Simulation summary

1. Si substituting for Ti at the Σ5 (310)[001] symmetric tilt grain boundary in rock-salt TiN, most stable site, one solute atom per 0.57 nm²: DFT (r2SCAN) minimum Si-N distance from the solute 1.85 Å, Bader charge on the Si solute atom 2.13 e, atomic volume of the Si solute (Voronoi) 9.5 Å3